DFT results

| formula | case | functional | remark | energy of the transition state relative to the gas-phase reactant [eV] |
|---|---|---|---|---|
| the reaction RhH(PF3)4* → Rh(PF3)4* + H* on Rh(111) precovered with 5.7 CO per nm² | 1.57 nm² cell | optB88-vdW//rev-vdW-DF2 | the same calculation in rev-vdW-DF2 missed its lab check on clean surfaces' barriers; any barrier to entering the layer is left out | -1.16 |
| reaction Ir(EtCp)(cod)* → Ir(cyclo[CCH2CH2CHCHCH2CH2CH])(EtCp)* + H* on Ir(111) precovered with 3.7 CO per nm² | 1.61 nm² cell, cod: 1,5-cyclooctadiene | rev-vdW-DF2 | this method missed its lab check on clean surfaces' barriers; any barrier to entering the layer is left out | -0.88 |
| loss of one H atom from adsorbed H2O to the Mo(110) surface, leaving OH* and H*, at a N(CH3)2 precoverage of 4.5 per nm² | 1.12 nm² cell | rev-vdW-DF2 | this method missed its lab check on clean surfaces' barriers; the layer rearranges into a higher form than its reference, and a lower one may exist; any barrier to entering the layer is left out | 0.13 |
| reaction Ru(C2H5)Cp(CO)2* → Ru(C2H5)Cp(CO)* + CO* on Ru(10-15) precovered with 4.1 C2H5 per nm² | 1.69 nm² cell | rev-vdW-DF2 | this method missed its lab check on clean surfaces' barriers; any barrier to entering the layer is left out | -1.78 |
| reaction Ru(chd)(CO)3* → Ru(cyclo[CH2CHCHCHCHCH])(CO)3* + H* on Al-terminated RuAl(100) precovered with 16.1 H per nm² | 1.61 nm² cell, chd: 1,3-cyclohexadiene | RPBE//rev-vdW-DF2 | any barrier to entering the layer is left out | 1.10 |